Computed values

crystal, space group, case, functional, remark, result
Hf, P63/mmc, Ru_{i} migration, RPBE on r²SCAN geometries, not checked against measurements; a lower path may be missing; activation energies built on it missed their lab check, energy barrier for migration parallel to [001] 0.32 eV; Em (3D) 0.37 eV
gas-phase negative ion formation via e⁻ + RuCl2(CO)4 → RuCl(CO)4⁻ + Cl, -, -, ωB97M-V//ωB97X-D3(BJ), not checked against measurements, thermodynamic threshold energy at 0 K 0.56 eV
a-InGaZnO4 (cooling rate 270 K/ps), -, "O atom (bonded to 2 In, 1 Ga and 1 Zn; 3.30 Å from the defect) at interstitial H (charge -1; as H on metal; nearest metals In at 1.8 Å, Zn at 2.0 Å, Zn at 2.5 Å, Ga at 3.2 Å and Zn at 3.2 Å)", DFT (r2SCAN), "not checked against measurements; a learned potential made the glass; usually not the lowest form at this charge; includes a lasting rearrangement of the glass; without the cell's charged background, about 0.2 eV higher per unit of positive charge; with the core hole its sign may differ", initial-state O 1s core-level binding energy shift relative to the O average in the defect-free film -0.02 eV; initial-state ΔBE(O 1s) vs. the same atom without the defect -0.01 eV
interstitial H at the Σ7 (321)[-111] symmetric tilt grain boundary in CsCl-type NiAl, -, 1.09 solute atoms per nm², DFT (r2SCAN), -, "closest H-Ni approach 1.68 angstrom; closest H-Al approach 1.99 angstrom; increase in normal expansion over the pure, solute-free grain boundary 0.04 angstrom"
the reaction CHCO* → CHC* + O* on Ru(10-15), -, -, RPBE//rev-vdW-DF2, not checked against measurements, ΔE_rxn (species adsorbed separately) -1.25 eV
β-Si3N4(0001) with 6.0 NH2 and 6.0 NH per nm², -, "etch step (*N)2SiF2 + HCOOH(g) → (*N)SiF2(OCHO) + *NH (HCOOH breaking the Si-N back bond; once the site has reacted with 1 HF; the site also has a dative bond to *NH2), 1.50 nm² cell", HSE06-D3(BJ)//r²SCAN+rVV10, not checked against measurements; other bonds change too, "ΔE_rxn from isolated reactants to product -0.63 eV; reaction energy E_rxn of product formation at the best site located, referenced to infinitely separated reactants -0.95 eV"
decomposition of surface-bound AlH2Cl to surface-bound AlHCl and hydrogen adatom on Ir(111), -, -, RPBE//rev-vdW-DF2, -, "transition-state level on the energy profile, with the gas-phase reactant as zero -3.30 eV"
polar Pca2_1 HfO2(001) slab between the (110) faces of two tungsten electrodes shorted together, -, "8 cation planes thick, bcc W strained to fit the film, abrupt single-domain model, polarization counted from cubic fluorite, planes counted from the interface that the polarization points away from", r²SCAN+rVV10, not checked against measurements, Fermi-level density of states of cation layer 1 0.11 per eV per cation; Fermi-level density of states of cation layer 2 0.0056 per eV per cation; Fermi-level density of states of cation layer 3 0.00027 per eV per cation; Fermi-level density of states of cation layer 4 2e-05 per eV per cation; Fermi-level density of states of cation layer 5 5.7e-05 per eV per cation; Fermi-level density of states of cation layer 6 0.00069 per eV per cation
HfZrO4, Pc, "Ti_{Hf} center, polar orthorhombic phase, Hf and Zr in alternate (001) planes, charge +1, spin 1/2, about C1 symmetry, nucleus: O with 2 Hf at 2.06 to 2.12 Å and 1 Zr at 2.18 Å, 2.72 Å from the atom with the most spin", PBEsol on HSE06 geometries, "a lower, rearranged state exists", isotropic hyperfine interaction with the oxygen-17 nucleus -4.50 MHz; A_dip(¹⁷O) (A∥ = A_iso + 2A_dip) -10.1 MHz; ¹⁷O quadrupole coupling constant 0.73 MHz; integrated spin magnetization in the atom's Voronoi volume 0.064 electrons
NiCl2 bulk phase, R-3m, etch reaction NiCl2(s) + 2 N2H4(g) → NiCl2(N2H4)2(g), HSE06-D3(BJ)//r²SCAN+rVV10, only r2SCAN+rVV10 has a lab check's verdict; another spin state is close in energy, net reaction energy per atom removed 0.08 eV
H-terminated In0.25Ga0.75N(0001) apart from the reaction site, -, "reaction NH3(g) + CH3* → NH2* + CH4(g) (exchange with a surface group; the molecule's H atom bonds to the surface group's C atom, and the rest of the molecule stays on the surface) at a surface Ga atom, θ_H = 0.75 ML, neighbouring Ga site occupied by H, cell area 1.11 nm²", transition-state theory on HSE06-D3(BJ)//r²SCAN+rVV10, not checked against measurements; one random arrangement of the alloy, "log10 of the number of barrier crossings per second per free site from the gas at 1 Torr, 700 °C 3.2; log10 of the number of barrier crossings per second per free site from the gas at 1 Torr, 900 °C 3.1; log10 of the number of barrier crossings per second per free site from the gas at 1 Torr, 1100 °C 3.0; log10 of the rate constant in s⁻¹ from the adsorbed state at 700 °C 5.4; log10 of the rate constant in s⁻¹ from the adsorbed state at 900 °C 6.6; log10 of the rate constant in s⁻¹ from the adsorbed state at 1100 °C 7.5"
beta-Ga2O3, -, "Ni_{Ga} center, charge -1, spin 1, on the Ga site with 6 O at a mean 2.00 Å, about Cs symmetry", r²SCAN on HSE06 geometries, -, summed spin population Σρ(Ga) 0.02 electrons; summed spin population Σρ(Ni) 1.69 electrons; summed spin population Σρ(O) 0.29 electrons